DFT results

formula  system  functional  remark  result
A-La2O3  scandium incorporated on the lanthanum sublattice (Sc_{La}), charge -1, spin 1/2, about Cs symmetry, nucleus: La with 7 O at 2.39 to 2.84 Å, 3.75 Å from the atom with the most spin, mean of 2 alike  PBEsol on HSE06 geometries  the cell is far too small for this state  Voronoi spin population of the atom 0.088 electrons
(001) SnF4 surface  reaction Sn* + 4 F* + 2 CH3COOH(g) → Sn vacancy + SnF2(CH3COO)2(g) + 2 HF(g) at a top Sn atom (originally bonded to 6 F), 1.65 nm² surface cell  HSE06-D3(BJ)//r2SCAN+rVV10  r2SCAN+rVV10 missed its lab check on which materials etch  net reaction energy per atom removed 3.40 eV
vacuum-separated HfO2 (101) slab containing 8 cation planes and constructed from the non-centrosymmetric orthorhombic structure (space group Pca2_1)  polar c axis, 3 O adsorbed as peroxide per 36 Å² cell on each surface  LDA on r2SCAN+rVV10 geometries  not checked against measurements; includes the effect of the field from its faces' net charge; the bare film is only metastable  ΔE per O added as peroxide (from bare film + O2, ΔE < 0 favourable) -0.099 eV
4H-SiC  fluorine–beryllium defect pair (F_{i}–Be_{Si}), 4H host, h site of the Si sublattice, 0 charge state, spin-1/2, near-Cs symmetry  r2SCAN on HSE06 geometries  -  total spin-up minus spin-down population of the Be atoms 0.03 electrons; total spin-up minus spin-down population of the C atoms 0.91 electrons; total spin-up minus spin-down population of the F atoms 0.03 electrons; total spin-up minus spin-down population of the Si atoms 0.03 electrons